Simulation summary

orthorhombic Si2N2O, Pd_i diffusion, neutral charge state by HSE06 -> migration barrier Em in the [0 0 1] direction 0.43 eV
polar orthorhombic HfO2, V_Hf migration, 4- charge state by HSE06 (remark: not checked against measurements) -> migration barrier for a nearest-neighbor hop of 3.41 Å 2.89 eV
4H-SiC, F_i diffusion, 1+ charge state by RPA+ on r2SCAN's orbitals (remark: r2SCAN's gap at that k-point is only 0.31 eV in one structure, and the RPA is unsure at small gaps; this method missed its lab check) -> migration barrier in the (0 0 1) plane 1.74 eV
θ-Al2O3, Cl–vacancy pair moving on the O sublattice, 1+ charge state by RPA+ on HSE06's orbitals (remark: At the highest saddle the closed shell isn't the lowest electronic state; The program warned of gap_may_close; this method missed its lab check) -> activation energy for migration along [0 1 0] 4.74 eV
α-quartz GeO2, K_i diffusion, 1+ charge state by HSE06 -> migration barrier Em in the [0 0 1] direction 0.24 eV
bixbyite Sc2O3, V_Sc migration, 3- charge state by r²SCAN (remark: not checked against measurements) -> barrier height for a single migration step of 3.26 Å (second-shortest distance) 2.68 eV
zinc-blende BAs, Mo_i diffusion, 1+ charge state, unpaired electrons: 1 by HSE06 (remark: If the spin changes on the way, to 3 unpaired electrons, the barrier in r2SCAN could be as low as 3.10 eV; If the spin changes on the way, to 3 unpaired electrons, the barrier in HSE06 could be as low as 3.05 eV) -> migration barrier for 3D diffusion 3.38 eV
ZnO [P63mc], Li migration by the vacancy mechanism, wurtzite, on Zn's site, paired with a vacancy of Zn, charge -3 by HSE06 (remark: The guest and the vacancy have formal charges of one sign, so they may repel, and be kept together only by the definition) -> migration barrier in the (0 0 1) plane 1.09 eV, highest solute-jump saddle-point energy Esp 1.05 eV
CaF2 [Fm-3m], Ca migration by the vacancy mechanism, charge: 2, path: the easiest by r2SCAN on a learned potential's paths -> migration barrier 2.11 eV
GaAs [F-43m], H migration by the interstitial mechanism, zinc-blende, charge +1 by r²SCAN -> migration barrier for 3D diffusion 0.67 eV